DFT results

DFT (PBEsol) run on tetragonal CuAl8 in I4/mmm, (100) face, film 8.4 angstroms in thickness finished: surface energy γ = 1.16 J m⁻²
HISS run on Sr2Pt2Sn in C2/c finished: calculated bandgap energy = 0.00 eV
SOGGA run on tetragonal Ti2RuNi2Al5 in P4/mmm, (110) face, film 8.2 angstroms in thickness finished: work function = 4.43 eV
r2SCAN meta-GGA run on orthorhombic Mg2InY3Zn3 in Amm2 finished: DOS near EF (about ±0.4 eV) = 0.578 states/eV per atom, mixing energy relative to MgYZn and InYZn in the P-62m structure = -27.45 meV per atom
DFT (PBEsol) run on orthorhombic Y2CrFe3Co2C2 in Fmmm finished: average volume per atom = 11.8 Å3/atom
HSE06+D3(BJ) run on monoclinic HfSbSe4 in C2/m, 2D sheet, 4 layers thick finished: DOS near EF (about ±0.2 eV) = 0.279 states/eV per atom
r2SCAN meta-GGA run on orthorhombic TiNb5Mo6 in Immm, neutral Nb-on-Mo antisite (NbMo) (next to 6 Nb and 2 Ti), 24 atoms per supercell finished: average outward displacement of the defect's nearest neighbors = 0.036 Å, largest host-atom relaxation distance = 0.046 Å
MS0 run on Ca2Pb3As3O12Cl in P63/m (remark: doubtful: it includes the strain energy of another functional's geometry) finished: E_form = -1.85 eV per atom
DFT (PBEsol) run on Ca2LaNbO6 in R3, P substituting for O (next to 2 Ca, 1 La and 1 Nb), 1 in 18 finished: net spin magnetic moment per cell = 1 μ_B, highest spin moment of any atom = 0.465 μ_B
EV93 run on tetragonal Mn2FePtNi2 in P4mm finished: net spin moment = 2.04 μB per atom
DFT (PBEsol) run on tetragonal Rb2HgGeSe4 in I-4 finished: unit-cell parameter a = 7.741 Å, c lattice constant = 8.442 Å
HSE06 hybrid DFT run on BaNiGa2 in R-3m, (11-20) surface, 10.4 Å film (remark: doubtful) finished: DOS near EF (about ±0.2 eV) = 0.680 states/eV per atom
DFT (PBEsol) run on monoclinic indium germanate, Fe at the In position (FeIn), 1 out of 8 finished: calculated largest energy gap near the Fermi level = 1.287 eV, calculated occupied-unoccupied gap = 1.287 eV; vs expt.: undoped In2Ge2O7 (C2/m): band gap 4.43 eV
HSE06 hybrid DFT run on La2Sn2O7 in Fd-3m, K substituting for La, 1 in 8 finished: calculated largest energy gap near the Fermi level = 2.812 eV, calculated occupied-unoccupied gap = 1.031 eV, net spin magnetic moment per cell = 2 μ_B, highest spin moment of any atom = 0.471 μ_B; vs expt.: undoped La2Sn2O7 (pyrochlore, Fd-3m): band gap 4.5 eV
B1WC run on rhombohedral Sr2PAt in R-3m, neutral At-on-Sr antisite (AtSr), 28 atoms per supercell finished: net spin magnetic moment per cell = 1 μ_B, highest spin moment of any atom = 0.200 μ_B
r²SCAN+SOC run on hexagonal Sc6ZnTe2 in P-62m, Hf at the Sc position (HfSc) (12-fold site), 1 out of 18 finished: DOS near EF (about ±0.4 eV) = 0.976 states/eV per atom
r2SCAN meta-GGA run on TaV2N in C2/m, (010) surface, 6.5 Å film finished: work function = 4.38 eV
DFT-LDA run on PdAl4Si in I41/amd finished: DOS near EF (about ±0.4 eV) = 0.287 states/eV per atom
DFT-LDA run on monoclinic Pt3Ni5Ge5Si3 in Cm, neutral Ni-on-Ge antisite (NiGe) (site 2 of 4), 32 atoms per supercell (remark: doubtful: the average over energy may be far from the value at the Fermi level itself, and can even change the other way) finished: DOS near EF (about ±0.4 eV) = 0.447 states/eV per atom
DFT (PBEsol) run on orthorhombic Ag2Al6AsP3Te4 in Fmm2 finished: hole eff. mass (directional harmonic avg.) = 0.610 m_0, mixing energy relative to AgAl3As2Te2 and AgAl3P2Te2 in the P-4m2 structure = 0.755 meV per atom
DFT (PBEsol) run on trigonal Nb8CN3 in P-3m1, Cl at the N position (ClN) (site 2 of 2), 1 out of 12 finished: substitution energy = 4.66 eV
r²SCAN+SOC run on tetragonal Rh2Pt in I4/mmm, (100) face, film 9.5 angstroms in thickness finished: surface energy γ = 2.47 J m⁻²
DFT (PBEsol) run on Ti2Co6B in Fm-3m, (111) surface, 16.7 Å film finished: surface energy γ = 2.99 J m⁻²
mBEEF run on Sc2CdSnO6 in R3, Zr substituting for Sc (site 2 of 2), 1 in 8 (remark: doubtful: it includes the strain energy of another functional's geometry) finished: substitution energy = 1.30 eV
PET-OMat-S (machine-learned potential) run on Pt8Te in I4/mmm finished: elastic constant C44 = 44.94 GPa, Poisson's ratio νH in the Hill approximation = 0.440, longitudinal wave velocity of the polycrystalline aggregate = 3.545 km s⁻¹, transverse wave speed cT in a polycrystalline solid = 1.164 km s⁻¹, elastic Debye temperature θD = 155.4 K
r2SCAN meta-GGA run on tetragonal BaCuPS4 in I-4, (100) face, film 10.1 angstroms in thickness finished: electron affinity = 2.77 eV
r2SCAN meta-GGA run on YAuAgAl in F-43m, neutral Y-on-Au antisite, 32-atom cell finished: average outward displacement of the defect's nearest neighbors = 0.131 Å, largest host-atom relaxation distance = 0.161 Å
DFT-LDA run on β-Ti3Au, Pb at the Au position (PbAu), 1 out of 8 finished: DOS near EF (about ±0.4 eV) = 1.100 states/eV per atom
HSE06 hybrid DFT run on tetragonal TiNbRuAl5 in P4/mmm finished: calculated bandgap energy = 0.00 eV
r2SCAN meta-GGA run on orthorhombic HfZr2 in Cmcm, (001) face, film 5.1 angstroms in thickness finished: surface energy γ = 1.72 J m⁻²
DFT (PBEsol) run on rhombohedral FeCo3Ni4 in R3m, (11-20) face, film 4.9 angstroms in thickness finished: net spin moment = 1.38 μB per atom
DFT-LDA run on tetragonal CePd2Si2 in I4/mmm, (100) face, film 8.3 angstroms in thickness finished: work function = 4.16 eV